| Compound | Space group | System | Functional | Remark | Result |
|---|---|---|---|---|---|
| TbBi2O4I | P4/mmm | - | r2SCAN | - | Tb c-axis RMS displacement at 298 K 0.089 angstrom; rms displacement of Tb perpendicular to c at 298 K 0.070 angstrom; Bi c-axis RMS displacement at 298 K 0.078 angstrom; rms displacement of Bi perpendicular to c at 298 K 0.075 angstrom; O c-axis RMS displacement at 298 K 0.095 angstrom; rms displacement of O perpendicular to c at 298 K 0.080 angstrom |
| tetragonal SnZn2SiAs4 | I-42m, tetragonal | - | r2SCAN+SOC | The undoped crystal's own electrons and holes change the coefficient by 10 μV/K or more up to 10¹⁹ per cm³ at 600 K and up to 10¹⁹ at 900 K, and the second set's often at heavier doping and lower temperature too. Those values, of which some even have their sign reversed, hang on the gap, and on giving electrons and holes the same relaxation time. r2SCAN usually makes a gap too narrow. HSE06 gives these bands a gap of 0.69 eV | intrinsic Seebeck coefficient along the a axis at room temperature -266 uV/K; intrinsic Seebeck coefficient along the a axis at 600 K -179 uV/K; intrinsic Seebeck coefficient along the a axis at 900 K -133 uV/K; Seebeck tensor component Scc at room temperature without doping -217 uV/K; Seebeck tensor component Scc at 600 K without doping -93 uV/K; Seebeck tensor component Scc at 900 K without doping -31 uV/K |
| La3CoO6 | Cmc21 | - | r2SCAN+U | - | √⟨u²⟩ per Cartesian component for La at 0 K 0.033 angstrom; √⟨u²⟩ per Cartesian component for Co at 0 K 0.040 angstrom; √⟨u²⟩ per Cartesian component for O at 0 K 0.060 angstrom |
| tetragonal SnZn2Se4 | I-42m, tetragonal | - | r2SCAN+rVV10 and r2SCAN | - | ν of the strongest IR band 203 cm-1; absolute infrared intensity of the most intense band 545 km/mol; sum of IR intensities 1121 km/mol; max. polar LO freq. 250 cm-1 |
| LaScO2S | P4mm | electrons | HSE06+SOC | - | Seebeck coefficient S at room temperature and doping concentration 1e+18 cm⁻³ -524 uV/K; Seebeck coefficient S at room temperature and doping concentration 1e+19 cm⁻³ -328 uV/K; Seebeck coefficient S at room temperature and doping concentration 1e+20 cm⁻³ -148 uV/K; Seebeck coefficient S at room temperature and doping concentration 1e+21 cm⁻³ -60 uV/K |
| orthorhombic gadolinium sesquisulfide | Pnma, orthorhombic | calculated at 300 K | r2SCAN | - | median mean free path of heat-carrying phonons 23 nm; median speed of heat-carrying phonons 2.3 km/s; τ_median of heat-conducting phonons 9.0 ps |
| Ca2CuO2Cl2 | I4/mmm | at 300 K | r2SCAN | - | κ-weighted median phonon group velocity for transport along the most conductive direction 2.8 km/s; κ-weighted median phonon lifetime for transport along the most conductive direction 1.8 ps |
| CoMn3O8 | P63mc | - | r2SCAN+U | - | F_vib including zero-point energy at 50 K 83 meV/atom; F_vib including zero-point energy at 100 K 82 meV/atom; F_vib including zero-point energy at 200 K 78 meV/atom; F_vib including zero-point energy at 298 K 67 meV/atom; F_vib including zero-point energy at 600 K 3 meV/atom; F_vib including zero-point energy at 1000 K -135 meV/atom |